Calculated properties

NaZnInCl4 (P21/m) by r2SCAN+rVV10 => electron effective mass in a direction tilted 2 degrees from the c axis 0.69 m₀, effective mass of electrons along the crystallographic b axis 1.1 m₀, m_n* at 2° to the bc-plane normal 2.6 m₀
Li3CuNp2Se6 (C2/m) by r2SCAN => electron effective mass at 5° from the a axis 13 m₀, effective mass of electrons along the crystallographic b axis 14 m₀, effective mass of electrons at an angle of 5° to the normal of the ab plane 37 m₀